Calculated properties

Formula  System  Theory  Remark  Dissociation energy at 0 K [eV]
the gas-phase dissociation BH2(OH) → BH(OH) + H  -  PBE0-D3(BJ)//ωB97X-D3(BJ)  not checked against measurements  4.24
the gas-phase dissociation TiH2F → TiHF + H  -  PBE0-D3(BJ)//ωB97X-D3(BJ)  not checked against measurements  2.55
gas-phase dissociation Ga(EtCp)Me → Ga(EtCp) + CH3  -  r2SCAN-D4//ωB97X-D3(BJ)  not checked against measurements  0.30
gas-phase dissociation Ge(OH)(OiPr) → Ge(OiPr) + OH  -  B2GP-PLYP-D3(BJ)//ωB97X-D3(BJ)  not checked against measurements  4.50
gas-phase dissociation AlMe(OSiMe3) → AlMe + OSiMe3  -  ωB97M-V//ωB97X-D3(BJ)  not checked against measurements  4.06
gas-phase dissociation AlMe2(NH3) → AlMe2 + NH3  -  B2GP-PLYP-D3(BJ)//ωB97X-D3(BJ)  not checked against measurements  0.82
reaction COCl₂(g) → CCl₂(g) + O(g)  -  PBE0-D3(BJ)//ωB97X-D3(BJ)  not checked against measurements  7.25
gas-phase dissociation ZnEt2(OH2) → ZnEt2 + H2O  -  PBE0-D3(BJ)//ωB97X-D3(BJ)  not checked against measurements  0.19
the gas-phase dissociation MoCp2(OH)2 → MoCp(OH)2 + Cp  -  B2GP-PLYP-D3(BJ)//ωB97X-D3(BJ)  not checked against measurements; a ground state's spin is unsure  2.84
reaction ReBr₅(g) → ReBr₄(g) + Br(g)  -  B2GP-PLYP-D3(BJ)//ωB97X-D3(BJ)  not checked against measurements  2.31
the gas-phase dissociation Cu(NH2)(acac) → Cu(NH2) + acac  acac: acetylacetonato  B2GP-PLYP-D3(BJ)//ωB97X-D3(BJ)  not checked against measurements  2.65
unimolecular gas-phase decomposition of RhI(CO)₂ to RhI(CO) + CO  -  CCSD(T)//ωB97X-D3(BJ)  not checked against measurements; a ground state's spin is unsure  2.02
the gas-phase dissociation Ta(OEt)3 → Ta(OEt)2 + OEt  -  PBE0-D3(BJ)//ωB97X-D3(BJ)  not checked against measurements; a ground state's spin is unsure; a structure keeps a stray imaginary mode  4.72
reaction Ti(O)H(g) → TiO(g) + H(g)  -  CCSD(T)//ωB97X-D3(BJ)  not checked against measurements; some of this molecule's thresholds have a large triples correction  2.54
reaction C₆F₁₄(g) → CF₃CFCF₂CF₂CF₂CF₃(g) + F(g)  parent molecule: perfluorohexane  PBE0-D3(BJ)//ωB97X-D3(BJ)  not checked against measurements  4.69
the gas-phase dissociation SiMe3(nPr) → SiMe3 + nPr  -  B2GP-PLYP-D3(BJ)//ωB97X-D3(BJ)  not checked against measurements  3.72
reaction HfCl(NH₂)₃(g) → Hf(NH₂)₃(g) + Cl(g)  -  CCSD(T)//ωB97X-D3(BJ)  not checked against measurements  5.47
gas-phase dissociation (SiMeCl2)2 → CH3SiCl2SiCl2CH2 + H  parent molecule: 1,1,2,2-tetrachloro-1,2-dimethyldisilane  B2GP-PLYP-D3(BJ)//ωB97X-D3(BJ)  not checked against measurements  4.25
reaction Ni(PH₃)(g) → Ni(g) + PH₃(g)  -  B2GP-PLYP-D3(BJ)//ωB97X-D3(BJ)  not checked against measurements; the double hybrid and the other functionals disagree  2.03
gas-phase dissociation InHEt → InH + C2H5  -  r2SCAN-D4//ωB97X-D3(BJ)  not checked against measurements  0.88
reaction HfH₃Cl(g) → HfH₃(g) + Cl(g)  -  B2GP-PLYP-D3(BJ)//ωB97X-D3(BJ)  not checked against measurements  5.64
gas-phase dissociation GaMe(CF3) → GaMe + CF3  -  CCSD(T)//ωB97X-D3(BJ)  not checked against measurements  1.40
gas-phase dissociation C2F5CH=CH2 → C2F5 + C2H3  parent molecule: 3,3,4,4,4-pentafluoro-1-butene  ωB97M-V//ωB97X-D3(BJ)  not checked against measurements  4.57
gas-phase dissociation 2-C4F6 → CF3CC + CF3  parent molecule: hexafluoro-2-butyne  CCSD(T)//ωB97X-D3(BJ)  not checked against measurements  5.34
gas-phase dissociation Si(SiMe3)Cl3 → SiCl3 + SiMe3  -  r2SCAN-D4//ωB97X-D3(BJ)  not checked against measurements  3.30
the gas-phase dissociation Ni(CO)4 → Ni(CO)3 + CO  -  ωB97M-V//ωB97X-D3(BJ)  not checked against measurements  0.97
unimolecular gas-phase decomposition of ScCl₂(NCO) to ScCl₂ + NCO  -  r2SCAN-D4//ωB97X-D3(BJ)  not checked against measurements  5.23
gas-phase dissociation Sb(OMe)3 → Sb(OMe)2 + OCH3  -  PBE0-D3(BJ)//ωB97X-D3(BJ)  not checked against measurements  3.04
the gas-phase dissociation SnH3Ph → SnH3 + Ph  -  ωB97M-V//ωB97X-D3(BJ)  not checked against measurements  3.30
reaction Bi(NH₂)(g) → Bi(g) + NH₂(g)  -  ωB97M-V//ωB97X-D3(BJ)  not checked against measurements  2.07
the gas-phase dissociation AlH(OH)2 → AlH(OH) + OH  -  ωB97M-V//ωB97X-D3(BJ)  not checked against measurements  5.58
reaction SiF(NH₃)(g) → Si(NH₃)(g) + F(g)  -  PBE0-D3(BJ)//ωB97X-D3(BJ)  not checked against measurements  5.74